Simulation summary

1. Sb(0001) on Li-ended LiAlO2(101) (γ-LiAlO2 structure): r2SCAN+rVV10 with HSE06 band edges electron barrier 3.73 eV
2. NiTe2(0001)/Sc2S3(001): r2SCAN+rVV10 with HSE06 band edges (remark: this method failed a lab check: a barrier's change between two metals on one substrate) electron barrier 0.71 eV, hole barrier 1.23 eV
3. Pd2Si(0001)/ZrSe2(0001) junction: r2SCAN+rVV10 shortest distance across 2.57 Å, interface dipole -0.73 eV
4. LaNi3/AlN(0001) contact: r2SCAN with HSE06 band edges (remark: this method failed its lab check) electron barrier 2.69 eV, hole barrier 2.91 eV
5. Ag3In/Si(111) contact: r2SCAN with HSE06 band edges (remark: this method failed its lab check) electron barrier 0.76 eV, hole barrier 0.36 eV
6. crystalline W3HfN4/ZrO2, interfacial oxygen 2 nm⁻²: r2SCAN with HSE06 band edges (remark: a learned potential made the glass; doubtful) hole barrier 3.875 eV
7. SrTiO3/BaTiO3 on NdScO3(001): a dielectric-dependent hybrid + SOC hole barrier from the first layer into the second 0.000 eV, calculated first layer's gap 3.332 eV, calculated second layer's gap 3.153 eV; vs observed: the interface of SrTiO3 with BaTiO3: valence band offset 0 eV (in size)
8. YPd3(100)/PrBr3(10-11) junction: r2SCAN+rVV10 shortest distance across 2.58 Å, interface dipole -0.22 eV
9. NbSi2/InGaAs2(110) contact: r2SCAN meta-GGA interface energy 1.50 J/m²
10. AlGaAs (Al fraction 0.3125)/AlGaAs (Al fraction 0.4375) heterojunction grown on GaAs(001): HSE06 + SOC electron barrier from the first layer into the second 0.124 eV, hole barrier from the first layer into the second 0.074 eV, calculated first layer's gap 1.718 eV, calculated second layer's gap 1.916 eV
11. RhPb2/Si(110) contact: r2SCAN meta-GGA interface energy -0.18 J/m²
12. TaO2(100)/Ni2Si(001) junction: r2SCAN+rVV10 work of separation 1.77 J/m², shortest distance across 1.92 Å, contact potential 0.10 eV
13. ScRh3 on Si(111): r2SCAN meta-GGA interface energy -1.69 J/m²
14. rhombohedral GeTe(11-20)/Ba3SiO5(112) junction: r2SCAN+rVV10 work of separation 0.55 J/m², shortest distance across 1.85 Å, interface dipole 2.30 eV
15. P-4m2 InGaSb2(100) [zincblende (110)] on P-4m2 HgCdTe2(100) [zincblende (110)], fit 3: r2SCAN+rVV10 with dielectric-dependent hybrid r2SCAN band edges (remark: not checked against measurements) valence offset (film less substrate) 0.56 eV, conduction offset (film less substrate) 0.12 eV
16. Pb(111) coating on anatase-structured TiO2(101): r2SCAN+rVV10 spacing 2.63 Å